At the MS-PBEl level, a slab model of the (11-20) surface of ZrTa2WC4 (about 8 Å thick) shows a density of states within about 0.2 eV of the Fermi energy of 0.421 states/eV per atom.
According to r²SCAN+SOC, Zr3C2N (10-10) (space group No. 164) (11.4 Å film) has a density of states within about 0.2 eV of the Fermi energy of 0.389 states/eV per atom.
According to DFT-PBEsol, a slab model of the (111) surface of Sr2Rh (about 8 Å thick, with Ca for the outermost Sr) has a density of states within about 0.2 eV of the Fermi energy of 0.996 states/eV per atom.
At the r²SCAN+rVV10 level, ZrNiBi (110) (space group No. 216) (8.8 Å film) shows a density of states within about 0.2 eV of the Fermi energy of 0.474 states/eV per atom.